First-principles data

| Compound | System | Theory | Remark | Result |
|---|---|---|---|---|
| unsupported (001) nanosheet comprising 6 cationic layers of m-ZrO2 (P21/c) | -3% equibiaxial strain, adsorbate-free | r2SCAN+rVV10 | not checked against measurements; the k-mesh can miss a band edge | VBM depth below the mean vacuum level of the two faces 7.66 eV; average electron affinity (EA) of the top and bottom surfaces 3.54 eV; theoretical energy gap (counting any surface states) 4.1 eV |
| vacuum-separated Hf0.5Zr0.5O2 (111) slab containing 5 cation planes and constructed from the non-centrosymmetric orthorhombic structure (space group Pca2_1) | P ∥ c, alternating Hf/Zr planes, 1×2 cell, 1 adsorbed F⁻ (+ face) and 1 O → F (− face) per 91 Å² | one-shot HSE06 on r2SCAN+rVV10 orbitals and geometries | this method missed its lab check; the k-mesh can miss a band edge | IP (bulk VBM, P⁺ surface) 7.92 eV; bulk-referenced IP on the negative side of the polarization 8.49 eV |
| (11-20)-cut slab of B4 (wurtzite, P63mc) ZnO with 10 cationic layers and vacuum on both sides | 2 H2O(ads) per side per cell, cell area 29 Å² | r2SCAN+rVV10 | the same calculation in HSE06 missed its lab check; sensitive to the arrangement of H; the k-mesh can miss a band edge | IE from the bulk valence band edge (higher-E_vac face) 5.70 eV; IE from the bulk valence band edge (lower-E_vac face) 5.67 eV |
| (10-10)-cut slab of B4 (wurtzite, P63mc) AlN with 6 cationic layers and vacuum on both sides | after in-plane lattice relaxation, areas referred to the as-cut slab, bare surfaces | HSE06 on r2SCAN+rVV10 geometries | not checked against measurements; the k-mesh can miss a band edge | VBM depth below the mean vacuum level of the two faces 6.29 eV; average electron affinity (EA) of the top and bottom surfaces 2.34 eV; theoretical energy gap (counting any surface states) 4.0 eV |
| vacuum-separated HfO2 (011) slab containing 6 cation planes and constructed from the non-centrosymmetric orthorhombic structure (space group Pca2_1) | polar axis ∥ c, adsorbate-free | HSE06 on r2SCAN+rVV10 geometries | not checked against measurements; it may have no barrier to the lower form; only metastable; the k-mesh can miss a band edge | IE (positive polar face) 5.61 eV; ionisation energy at the polarisation's negative face 7.01 eV; electron affinity (EA) on the face with positive polarisation charge 1.47 eV; χ (P⁻ surface) 2.87 eV; theoretical energy gap (counting any surface states) 4.1 eV |
| free-standing (0001) film of 2 cation layers cut from hexagonal (P-3m1) La2O3 | indices in the a, b, c = 3.9, 3.9, 6.1 Å setting, adsorbate-free | one-shot HSE06 on r2SCAN+rVV10 orbitals and geometries | this method missed its lab check; the k-mesh can miss a band edge | bulk-referenced ionization potential (average of the two surfaces) 6.76 eV |
| self-standing TiO2(001) film of 6 cationic layers derived from the bulk brookite structure | O exchanged for NH on both surfaces at 2 per 50 Å² each, indexed to lattice parameters 9.2, 5.4 and 5.1 Å | one-shot HSE06 on r2SCAN+rVV10 orbitals and geometries | this method missed its lab check; sensitive to the arrangement of H; the k-mesh can miss a band edge | bulk-referenced ionization potential (average of the two surfaces) 7.44 eV |
| a free-standing (01-12) film of 8 cation layers cut from α (corundum, R-3c) Al2O3 | indexed on a 4.8 × 4.8 × 13.0 Å cell, with 2 H2O taken up on each face per 24 Å² cell | one-shot HSE06 on r2SCAN+rVV10 orbitals and geometries | this method missed its lab check; sensitive to the arrangement of H; the k-mesh can miss a band edge | bulk-referenced ionization potential (average of the two surfaces) 7.58 eV |
| freestanding (100)-oriented rutile SnO2 (P42/mnm) film 6 cation layers thick | 2×1 in-plane cell, uptake of 2 NH3 per face per 30 Å² | one-shot HSE06 on r2SCAN+rVV10 orbitals and geometries | not checked against measurements; sensitive to the arrangement of H; the k-mesh can miss a band edge | VBM depth below the mean vacuum level of the two faces 5.79 eV |
| unsupported (-111) nanosheet comprising 6 cationic layers of m-HfO2 (P21/c) | adsorbate-free, 1 Mg substituted for Hf and 1 O removed per 44 Å² cell, Mg at surface cation sites | one-shot HSE06 on r2SCAN+rVV10 orbitals and geometries | not checked against measurements; the k-mesh can miss a band edge | ionization potential (IP) at the face nearest the dopants 7.30 eV; VBM depth below the far-side vacuum level 7.60 eV; χ (dopant-side surface) 1.89 eV; electron affinity χ on the far side of the film 2.18 eV; theoretical energy gap (counting any surface states) 5.4 eV |
| a free-standing (100) film of 4 cation layers cut from rock salt (Fm-3m) MgO | bare | one-shot HSE06 on r2SCAN+rVV10 orbitals and geometries | this method missed its lab check; the k-mesh can miss a band edge | bulk-referenced ionization potential (average of the two surfaces) 6.24 eV |
| c-CeO2(111) (fluorite, Fm-3m, free-standing slab, 5 cation layers) | 3 H2O(ads) per side per cell, cell area 51 Å² | one-shot HSE06 on r2SCAN+rVV10 orbitals and geometries | this method missed its lab check; sensitive to the arrangement of H; the k-mesh can miss a band edge | IE from the bulk valence band edge (higher-E_vac face) 7.16 eV; IE from the bulk valence band edge (lower-E_vac face) 6.74 eV |